Computed values

Au4SrTe (space group F-43m); DFT-r2SCAN; volume 22 Å³/atom
C13H6HgN4OS2 (space group C2/c); r2SCAN+rVV10; volume 12 Å³/atom
FrMo3O8 (space group P-3m1); r2SCAN+U; volume 20 Å³/atom
C17H16N2O3 (space group P-1); r2SCAN+rVV10; volume 9 Å³/atom
LuO6PaSr2 (space group P21/c); DFT-r2SCAN; volume 15 Å³/atom
CoLa6Mg2N (space group I4/m); DFT-r2SCAN; volume 30 Å³/atom
InPo2Sc (space group R-3m); r2SCAN+rVV10; volume 32 Å³/atom
AlSi5Y5 (space group Cmcm); DFT-r2SCAN; volume 21 Å³/atom
H3IrPu (space group P-1); DFT-r2SCAN; volume 11 Å³/atom
K3Ca2NpO6 (space group C2/m); r2SCAN+U; volume 16 Å³/atom
Ac3NpO7 (space group Cmcm); DFT-r2SCAN; volume 18 Å³/atom
NaTlCaCl6 (space group P-31c); r2SCAN+rVV10; volume 27 Å³/atom